Calculations on a Zn-on-Cu antisite in stannite Cu2ZnSnS4 with HSE06 yield a transition level above valence band (+1/0) of 1.14 eV and a transition level below conduction band (+1/0) of 0.02 eV.

Calculations on a Tb self-interstitial in M-type TbTaO4 with r2SCAN with HSE06 band edges (remark: further charges may be stable; 4f levels left out) yield a transition level above valence band (+3/+2) of 3.71 eV, a transition level below conduction band (+3/+2) of 2.00 eV, a transition level above valence band (+2/+1) of 4.07 eV, a transition level below conduction band (+2/+1) of 1.63 eV, a transition level above valence band (+1/0) of 4.73 eV and a transition level below conduction band (+1/0) of 0.98 eV.

Calculations on Ag at an interstitial site in β-Ga2O3 (space group C2/m) with DD-RSH-CAM (remark: further charges may be stable) yield a transition level above valence band (+3/+2) of 1.26 eV, a transition level below conduction band (+3/+2) of 4.47 eV, a transition level above valence band (+2/+1) of 1.83 eV, a transition level below conduction band (+2/+1) of 3.90 eV, a transition level above valence band (+1/0) of 5.70 eV and a transition level below conduction band (+1/0) of 0.03 eV.

With r2SCAN, we obtain for a defect pair of a F dopant on an O site and a Mg dopant on a Hf site in monoclinic HfZrO4 (space group Pc) (alloy in an ordered configuration) (remark: the host may rearrange around F_O–Mg_Hf(+1)) a transition level above valence band (+1/-1) of 0.40 eV.

With HSE06, we obtain for an O monovacancy in monoclinic HfO2 (Wyckoff 4e, x = 0.43, y = 0.17, z = 0.66) (remark: further charges may be stable) a transition level above valence band (+2/+1) of 3.70 eV, a transition level below conduction band (+2/+1) of 2.02 eV, a transition level above valence band (+1/0) of 4.14 eV, a transition level below conduction band (+1/0) of 1.58 eV, a transition level above valence band (0/-1) of 5.43 eV and a transition level below conduction band (0/-1) of 0.29 eV.

Calculations on Be on Ge's site in zinc-blende GeSi (space group F-43m) with r2SCAN with HSE06 band edges (remark: further charges may be stable) yield a transition level above valence band (0/-1) of 0.03 eV, a transition level below conduction band (0/-1) of 1.07 eV, a transition level above valence band (-1/-2) of 0.13 eV and a transition level below conduction band (-1/-2) of 0.97 eV.

Calculations on a F monovacancy in monoclinic Pb2(SO4)F2 (space group C2/c) with DD-RSH-CAM (remark: further charges may be stable) yield a transition level above valence band (+1/-1) of 4.36 eV and a transition level below conduction band (+1/-1) of 2.15 eV.

With HSE06, we obtain for a N-on-O antisite in tetragonal Ba3ZnON2 (space group P4/mmm) a transition level above valence band (0/-1) of 0.00 eV and a transition level below conduction band (0/-1) of 1.29 eV.

With HSE06, we obtain for a Hf monovacancy in rhombohedral Hf3ZrS8 (space group R-3m) a transition level above valence band (+2/0) of 0.59 eV, a transition level below conduction band (+2/0) of 1.11 eV, a transition level above valence band (0/-2) of 1.11 eV, a transition level below conduction band (0/-2) of 0.59 eV, a transition level above valence band (-2/-4) of 1.51 eV and a transition level below conduction band (-2/-4) of 0.19 eV.

With HSE06, we obtain for Dy on Sr's site in SrCuScS3 (space group Cmcm) (remark: 4f levels left out) a transition level above valence band (+1/0) of 1.85 eV and a transition level below conduction band (+1/0) of 0.04 eV.

Calculations on an O self-interstitial in orthorhombic Bi2W2O9 (space group Pbcn) with r2SCAN with HSE06 band edges (remark: further charges may be stable) yield a transition level above valence band (+4/+3) of 0.39 eV, a transition level below conduction band (+4/+3) of 3.17 eV, a transition level above valence band (+3/+2) of 0.50 eV, a transition level below conduction band (+3/+2) of 3.07 eV, a transition level above valence band (+2/+1) of 0.78 eV and a transition level below conduction band (+2/+1) of 2.79 eV.

Calculations on H at an interstitial site in tetragonal BeZnSi2As4 (space group I-4) with r2SCAN with HSE06 band edges yield a transition level above valence band (+1/-1) of 0.82 eV and a transition level below conduction band (+1/-1) of 0.94 eV.

Calculations on Si vacancy in MgBeSi2P4 (space group I-4) (site 2d at 0 0.5 0.75) with HSE06 yield a transition level above valence band (+2/+1) of 0.54 eV, a transition level below conduction band (+2/+1) of 1.44 eV, a transition level above valence band (+1/0) of 0.59 eV and a transition level below conduction band (+1/0) of 1.39 eV.

With HSE06, we obtain for Ge vacancy in Lu2Ge2O7 (space group P-1) (site 2i at 0.3 0.33 0.73) (remark: further charges may be stable) a transition level above valence band (+3/+2) of 0.80 eV, a transition level below conduction band (+3/+2) of 4.50 eV, a transition level above valence band (+2/0) of 1.85 eV, a transition level below conduction band (+2/0) of 3.45 eV, a transition level above valence band (0/-2) of 2.54 eV and a transition level below conduction band (0/-2) of 2.77 eV.

Calculations on a Cl monovacancy in triclinic TlRe3Se4Cl2 (space group P-1) (crystallographic site 2i, (x, y, z) = (0.08, 0.92, 0.24)) with r2SCAN+rVV10 with HSE06 band edges yield a transition level above valence band (+1/0) of 1.19 eV and a transition level below conduction band (+1/0) of 1.00 eV.

With HSE06, we obtain for a defect pair of a S dopant on a C site and a C self-interstitial in 4H-SiC (space group P63mc) (remark: S_C–C_i(0) has rearranged away from the named sites) a transition level above valence band (+1/0) of 1.02 eV and a transition level below conduction band (+1/0) of 2.12 eV.

Calculations on a Ba monovacancy in tetragonal Ba4In2Te2Se5 (space group P4/mbm) (Wyckoff position 4g (0.15, 0.66, 0)) with DD-RSH-CAM (remark: further charges may be stable) yield a transition level above valence band (0/-2) of 1.04 eV and a transition level below conduction band (0/-2) of 2.03 eV.

Calculations on a F dopant on a Se site in orthorhombic SbAsSe3 (space group Pnma) (multiplicity 4, Wyckoff letter c, fractional position 0.17, 0.25, 0.97) with r2SCAN+rVV10 with HSE06 band edges yield a transition level above valence band (+1/-1) of 0.79 eV and a transition level below conduction band (+1/-1) of 0.14 eV.

Calculations on a vanadium monovacancy in monoclinic AlVO4 (space group C2/m) with HSE06 yield a transition level above valence band (0/-1) of 1.81 eV, a transition level below conduction band (0/-1) of 2.07 eV, a transition level above valence band (-1/-2) of 2.97 eV and a transition level below conduction band (-1/-2) of 0.90 eV.

Calculations on H at an interstitial site in monoclinic YAl7N8 (space group Cm) with HSE06 yield a transition level above valence band (+1/-1) of 3.06 eV and a transition level below conduction band (+1/-1) of 1.47 eV.

With HSE06, we obtain for a defect pair of a F dopant on an O site and a Zr dopant on an Y site in cubic Y2O3 a transition level above valence band (+2/+1) of 4.53 eV, a transition level below conduction band (+2/+1) of 1.13 eV, a transition level above valence band (+1/0) of 4.72 eV, a transition level below conduction band (+1/0) of 0.94 eV, a transition level above valence band (0/-1) of 5.27 eV and a transition level below conduction band (0/-1) of 0.39 eV.

With HSE06, we obtain for a N dopant on an O site in monoclinic TiSn9O20 (space group C2/m) (crystallographic site 4i, (x, y, z) = (0.06, 0, 0.25)) (remark: further charges may be stable) a transition level above valence band (0/-1) of 2.08 eV and a transition level below conduction band (0/-1) of 1.19 eV.

With HSE06, we obtain for a F dopant on a Se site in tetragonal Ag2InGaSe4 (space group I-4) (remark: further charges may be stable) a transition level above valence band (+1/-1) of 1.13 eV and a transition level below conduction band (+1/-1) of 0.05 eV.

Calculations on Hf on Al's site next to Si on Al's site in α-Al2O3 (space group R-3c) with r2SCAN yield a transition level above valence band (+2/0) of 4.67 eV and a transition level above valence band (0/-2) of 6.64 eV.